crystal  space group  method  formation energy [eV/atom]  experimental value
CeNi4Cd  F-43m  DFT-r2SCAN  -0.3  -
CuO  P42/m  DFT-r2SCAN  -0.7  CuO (monoclinic, C2/c): formation enthalpy -155 kJ/mol, or -0.803 eV/atom (298 K)